reaction of H3O⁺(aq) with the SiO2 model cluster Si(OH)F2-OSi(OH)3 that hydrolyzes the Si–O bond, 3 further explicit waters, etchant at 1 mol/L, associative path
functional: ωB97M-V/C-PCM//B3LYP-D4
remark: this method missed its lab check; probably too high, as the hydronium must stay beside the bond
ΔG‡ at 25 °C (maximum rise in G from the reactants or any prior minimum): 82.7 kJ/mol
common logarithm of the transition-state theory (TST) rate per bond per second in 1 molar etchant at 25 °C: -1.7

gaseous Si(allyl)Cl3⁺, doublet, cation of: (allyl)trichlorosilane
functional: ωB97X-D3(BJ)
lowest Hirshfeld atomic spin density among the Cl atoms: 0.02
maximum Hirshfeld atomic spin population for Cl: 0.03

adsorbate-free Si(001)-(2×1), reaction P (adatom) + Si (top layer) → P (top layer) + Si (adatom) (incorporation of an adatom), 2.36 nm² cell
functional: r2SCAN+rVV10
remark: not checked against measurements
energy of incorporation, negative when favorable: -0.40 eV

bare Pt(111), tricarbonyl(trimethylenemethane)ruthenium adsorbed on a full inhibitor layer of aniline (bound by aniline → aniline*; 1.8 per nm²), 1.67 nm² cell, gas at 10 Pa
functional: transition-state theory on r2SCAN+rVV10
remark: not checked against measurements; it binds more strongly between the inhibitors; rates may be too high at low temperature; with estimated vibrations
log10 of the equilibrium fractional coverage by the intact molecule at 250 °C, ignoring reactions: -7.2

gaseous PH2(CF3)
functional: PBE0-D3(BJ)
permanent dipole moment: 1.83 D
ε_HOMO: -8.53 eV
theoretical HOMO-LUMO separation: 8.02 eV
ZPE: 84.2 kJ/mol
standard-state entropy at 298 K: 312 J/(mol K)
harmonic wavenumber of the strongest infrared band: 1168 cm-1

SiCl3F on Si-terminated h-MoSi2(10-11)
functional: rev-vdW-DF2
ΔZPE of adsorption: 0.02 eV
net atoms-in-molecules (AIM) charge of the adsorbate: -0.04 e
work function change upon adsorption at one adsorbate per 1.07 nm²: 0.06 eV
highest harmonic vibrational frequency of the adsorbate: 900 cm-1

4H-SiC, interstitial P (P_i), 4H polytype, charge +1, no free-carrier scattering, averaged over directions
functional: r2SCAN + T-matrix and Boltzmann transport
remark: this method missed its lab check on dopants that give free carriers; the defect's scattering is probably a little low
lattice thermal conductivity (LTC) with 1 × 10^17 defects/cm^3 at room temperature: 427 W/m-K
phonon heat conductivity for 1 × 10¹⁸ defects per cubic centimetre at room temperature: 409 W/m-K
phonon contribution to the thermal conductivity at room temperature with 1 × 10¹⁹ defects per cm³: 314 W/m-K
lattice contribution to the thermal conductivity at room temperature with 1 × 10²⁰ defects per cm³: 157 W/m-K

β-Ga2O3 in No. 12, Te dopant on an O site (Te_O), on the O site with 4 Ga neighbours at a mean 2.01 Å, net spin 0 μB at charge +6 and 1 μB at charge +5, in a metastable form at charge +5
functional: HSE06
remark: it has rearranged away from the named sites; the same atoms are lower as another defect; one charge is never the lowest (negative U); an unsure charge correction; one vibration describes it poorly; such values missed their lab check
Huang–Rhys factor in charge state +6, starting from the geometry of charge state +5: 37
ħω_eff, charge state q = +6, along the +6/+5 configuration coordinate: 49 meV
ħω_eff, charge state q = +5, along the +6/+5 configuration coordinate: 34 meV

gas-phase reaction Si(nPr)(OMe)3 + HF → SiF(OMe)3 + C3H8
functional: ωB97M(2)//PBE0-D3(BJ)
remark: not checked against measurements; the barrier from the reactants' complex may be much higher
one-step activation enthalpy at 298 K relative to the separated reactants: 136.7 kJ/mol

a-SiO2 (4.1 OH/nm²), dimethylbis(methylcyclopentadienyl)hafnium adsorbed on a full inhibitor layer of bis(dimethylamino)dimethylsilane (bound by SiMe2(NMe2)2 + H* → SiC4H12N* + C2H7N; 2.1 per nm²), 1.45 nm² cell
functional: rev-vdW-DF2//r2SCAN+rVV10
remark: not checked against measurements; one patch of a glass that a learned potential made; the slab has a lower form
molecular ΔE_ads (negative for binding): -0.82 eV

gaseous ZrF, name: zirconium monofluoride
functional: ωB97X-D3(BJ)
remark: a ground state's spin is unsure
Hirshfeld partial charge on zirconium: 0.25 e
Hirshfeld partial charge on fluorine: -0.25 e
Hirshfeld spin population ρ_spin(Zr): 1.00
Hirshfeld spin population ρ_spin(F): 0.00

F on O's site in amorphous InGaZnO4 of low density (4.75 g/cm³), at an O site originally bonded to Ga at 1.88 Å, Zn at 2.01 Å, In at 2.26 Å, In at 2.45 Å, Fermi level at the conduction band minimum, against ½F2 and ½O2
functional: DD-PBE0
remark: a learned potential made the glass; not checked against measurements; one site in one model
formation energy at charge +1: -0.09 eV
formation energy at charge -1: -1.09 eV

polar orthorhombic (Pca21) Hf0.5Zr0.5O2 with Sr on 3.12% of the cation sites and compensating vacancies on 1.56% of the O sites, stress-free, one quasi-random Zr16Hf15SrO63 cell, uniform polarization reversal with the polar and spacer layers swapping roles
functional: LDA
remark: not checked against measurements
polarization switching barrier: 52.2 meV per formula unit
total energy change on polarization reversal with the dopant configuration frozen: 21.9 meV per formula unit
half the switched polarization along c: 51.7 μC/cm²

ligand substitution [Zn(H2O)6]²⁺ + SO3²⁻ ⇄ [Zn(SO3)(H2O)5]⁰ + H2O in aqueous medium, ligand, in any protonation state: sulfite
functional: DLPNO-CCSD(T)/CBS//B3LYP-D4 plus ωB97M-V/SMD solvation with no outer waters
remark: the same calculation in ωB97M-V/SMD missed its lab check; the method's mean absolute error on like measurements is 9.5 log units
base-10 logarithm of the binding constant K at 25 °C: 15.1

an isolated pair of neutral Mg and Sr atoms, lowest electronic state found, spin-unrestricted
functional: scalar-relativistic Hartree-Fock
remark: unlike r2SCAN's
difference between the numbers of majority- and minority-spin electrons at 0.6 Å: 4
difference between the numbers of majority- and minority-spin electrons at 0.7 Å: 4
difference between the numbers of majority- and minority-spin electrons at 0.8 Å: 4
difference between the numbers of majority- and minority-spin electrons at 0.9 Å: 2
difference between the numbers of majority- and minority-spin electrons at 1 Å: 2
difference between the numbers of majority- and minority-spin electrons at 2.2 Å: 0.00

bare tungsten(110), reaction Hf(NEtMe)4 → C12H31HfN4* + H* (by C-H scission; Hf(NEtMe)4 = tetrakis(ethylmethylamido)hafnium) at a full inhibitor layer of butanal (bound by butanal → C4H7O* + ½ H2; 4.0 per nm²), 1.48 nm² cell
functional: rev-vdW-DF2//r2SCAN+rVV10
remark: not checked against measurements; an unconfirmed saddle
saddle-point energy relative to the isolated reactants: 1.53 eV
activation energy E_a referenced to the adsorbed state: 2.11 eV
increase in TS energy caused by the inhibitor, relative to the uninhibited surface, each at its best site: 4.35 eV

Si3N4(0001) (β phase, NH2: 6.0 nm⁻², NH: 6.0 nm⁻²), C atom (in C4H10Ga; bonded to 2 H, C and Ga; one of 2 alike) of the adsorbed product of the step N-H* + GaEt3 → N-GaEt2* + C2H6, coverage 0.67 per nm²
functional: r2SCAN ΔSCF on r2SCAN+rVV10 geometries
remark: its lab check passed, but had no case like this; the product may have lower forms
carbon 1s ionisation energy referred to the adsorbate-free surface's vacuum level after calibration against a single measured line: 287.25 eV

isolated neutral Mn–Pd atom pair, lowest electronic state found, head-on collision, by centre-of-mass energy
functional: scalar-relativistic PBE0
remark: not checked against measurements
minimum internuclear distance at a collision energy of 1 eV: 1.799 Å
minimum internuclear distance at a collision energy of 3 eV: 1.702 Å
minimum internuclear distance at a collision energy of 10 eV: 1.520 Å
minimum internuclear distance at a collision energy of 30 eV: 1.289 Å
minimum internuclear distance at a collision energy of 100 eV: 1.031 Å
minimum internuclear distance at a collision energy of 300 eV: 0.810 Å

PtSi in No. 62, interstitial Si (Si_i)
functional: RPBE + defect scattering theory
remark: not checked against measurements; the crystal distorts easily, so it may depend on the cell; a host atom left its site as it relaxed
Δρ_0,avg/c in the dilute limit: 49.1 μΩ cm per at.%

In-Ga-Zn oxide (amorphous, 3:1:1 metal atomic ratio), In atom (bonded to 5 O; 3.54 Å from the defect) at an O vacancy (charge 0; the missing O was bonded to 2 In and 1 Zn; nearest metals In at 1.3 Å, In at 2.2 Å, Zn at 2.8 Å, Ga at 3.2 Å and In at 3.5 Å)
functional: LAK on r2SCAN geometries
remark: such values missed their lab check, which had only other elements; a learned potential made the glass; includes a lasting rearrangement of the glass
C_Q (e²qQ/h) of ¹¹⁵In: 251 MHz

GaN (10-10) surface, otherwise clean, reaction Al(CH3)3(g) + NH2* → NH(Al(CH3)2)* + CH4(g) (exchange with a surface group; the two bonds swap partners) at a surface Ga atom, a neighbouring N bears H, 1.32 nm² cell
functional: rev-vdW-DF2//r2SCAN+rVV10
remark: not checked against measurements
adsorption energy before reaction (negative if bound): -2.06 eV
net reaction energy including product desorption, from separated reactants to separated products: -1.68 eV
ΔE_rxn from the separated reactants to the adsorbed products, prior to desorption: -1.76 eV
ΔE_des of the gaseous product: 0.09 eV

gas-phase reaction AlMe2(OEt) → AlMe(OEt) + Me
functional: a collision-limit estimate on PBE0-D3(BJ)
remark: not checked against measurements
upper limit of log10 k∞ (k∞ in s⁻¹) at 200 °C: -18.6
upper limit of log10 k∞ (k∞ in s⁻¹) at 300 °C: -12.2
upper limit of log10 k∞ (k∞ in s⁻¹) at 400 °C: -7.7

CNH* → NH* + C* on Hf/N-terminated HfN(100)
functional: harmonic transition-state theory on rev-vdW-DF2
remark: this method missed its lab check on barriers; the program warned about an electronic state; the barrier may be too low, as DFT didn't follow the whole path
log10 of the forward rate constant in s⁻¹ at 200 °C: -1.3
log10 of the forward rate constant in s⁻¹ at 300 °C: 1.2
log10 of the forward rate constant in s⁻¹ at 400 °C: 2.9
common logarithm of the rate constant of the back reaction in s⁻¹ per site, at 300 °C and unit coverages: 6.1

CH2CH adsorbed on CsCl-type RuSi(110) with Ru/Si termination
functional: optB88-vdW//rev-vdW-DF2
remark: the same calculation in rev-vdW-DF2 missed its lab check
formation energy ΔE_f with respect to gaseous CH4 and H2: 1.97 eV

dissociative electron attachment to gas-phase Ni(CO)3(PF3) producing Ni(CO)3⁻ and PF3
functional: B2GP-PLYP-D3(BJ)//ωB97X-D3(BJ)
remark: not checked against measurements; spin-contaminated
0 K thermochemical limit for the reaction: 0.72 eV

amorphous WO3 with 4.1 OH per nm² (a model of tungsten's native oxide), reaction [C2H3O2]* + HfCl4 → Cl* + [C2H3O2]HfCl3 at a full inhibitor layer of acetic acid (bound by AcOH + OH* → C2H3O2* + H2O; 3.4 per nm²), less one molecule per cell,, 1.46 nm² cell
functional: optB88-vdW//r2SCAN+rVV10
remark: not checked against measurements; one patch of a glass that a learned potential made
net reaction energy with reactants and products at infinite separation: -0.13 eV

gas-phase reaction GeMe2(NH2)2 → GeMe2(NH2) + NH2
functional: r2SCAN-D4//PBE0-D3(BJ)
remark: not checked against measurements
bond dissociation enthalpy, ΔH_298: 339.5 kJ/mol

Al2Ca in Fd-3m, stoichiometric crystal
functional: PBEsol + transition-state theory with r2SCAN vibrations
remark: the same calculation in r2SCAN missed its lab check on diffusion in compounds; a lower path may exist
E_a of the net-transport (non-tracer) diffusivity of Ca at 300 °C: 2.34 eV
log10 of the mass-transport (non-tracer) diffusion coefficient of Ca in cm²/s at 100 °C: -33.4
log10 of the mass-transport (non-tracer) diffusion coefficient of Ca in cm²/s at 300 °C: -22.4
log10 of the mass-transport (non-tracer) diffusion coefficient of Ca in cm²/s at 400 °C: -19.4

GaF3(01-12) with one added GaF3 unit, reaction Ga* + F* + Hhfac(g) → Ga(hfac)* + HF(g) at the added Ga atom (originally bonded to 6 F), 2.01 nm² cell
functional: r2SCAN+rVV10
remark: not checked against measurements
reaction energy of the ligand's uptake: -0.55 eV

interstitial H at the coincidence interface of C54 TiSi2(001) with Ta-terminated WC-type TaN(0001), one solute atom per 1.38 nm², matched at 7:19 surface cells, rotated by 4.2°, TaN strained by -1.2% and -1.8%, with a the shortest axis and c the longest
functional: r2SCAN
remark: this method missed its lab check; an idealized interface, with no sites tried inside the TaN; the host has moments that may be an artifact; the conductor would break within itself first
Rice-Wang strengthening energy per solute atom (positive = strengthening, negative = embrittling), solute remaining on the TiSi2 surface: -0.11 eV
ΔW_sep (solute on the TiSi2 fracture surface): -0.01 J m⁻²

bare RuAl(110), intact adsorbed BF3, coverage 1.00 per nm²
functional: r2SCAN on r2SCAN+rVV10 geometries
work function after adsorption: 5.05 eV

zinc-blende ZnS, interstitial H adjacent to a Na dopant on a Zn site (H_i–Na_Zn), charge 0, C3v symmetry, local vibrational mode: the 5th highest of 8, 2-fold degenerate, in a phonon gap
functional: r2SCAN
remark: its lab check passed, but had no case like this
harmonic vibrational wavenumber: 265 cm-1